Computed values

We ran HSE06 at r2SCAN's lattice on B on Mg's site next to F on O's site in MgO [Fm-3m] (charge -1, C1 but nearly Cs symmetry) and found that its bond length B-O (at the defect) is 1.402 Å and its mean distance from F to 2 Mg neighbours (for the defect's F) is 1.906 Å.